compound  symmetry  functional  result
La₃In₄Al₂  C2/m, no. 12  r2SCAN  volume 27 Å³ per atom
LaPdCu₄  P6̄m2, no. 187  r2SCAN  field gradient Vzz (La) 13.2 ×10²¹ V/m²; field gradient's asymmetry (La) 0.00; quadrupole coupling size (La) 65.8 MHz; highest NQR line (La) 14.1 MHz; field gradient Vzz (Pd) -6.12 ×10²¹ V/m²; field gradient's asymmetry (Pd) 0.00
Cr₃GaC  Pm3̄m, no. 221  r2SCAN  nearest neighbours (Cr–C) 1.98 Å; nearest neighbours (Cr–Ga) 2.79 Å
TbB₄ (terbium tetraboride)  P4/mbm, no. 127  r2SCAN  states at the Fermi level per eV per atom of its element (Tb 5d) 0.21; states at the Fermi level per eV per atom of its element (B 2p) 0.054
La₂Pt₂Sn  P4/mbm, no. 127  r2SCAN  volume 25 Å³ per atom
Ca₇MnN₆  Pbcn, no. 60  r2SCAN  field gradient Vzz (Mn) -2.04 ×10²¹ V/m²; field gradient's asymmetry (Mn) 0.13; quadrupole coupling size (Mn) 16.3 MHz; highest NQR line (Mn) 4.87 MHz
Na₈HfSb₄  Fd3̄m, no. 227  r²SCAN + SOC  valence split off energy 0.28 eV; valence spin splitting 0.00 meV; valence spin splitting coefficient α 0.00 eV Å; conduction spin splitting 0.00 meV; conduction spin splitting coefficient α 0.00 eV Å
C7H5NOS  P-1  r²SCAN+rVV10  electron effective mass 4.10 electron masses